Computed values

crystal; symmetry; method; enthalpy of mixing ΔH_mix from the P2/m end members PdGeS4 and PtGeS4 [meV per atom]
PdPtGe2S8; C2/m; HSE06+D3; 0.291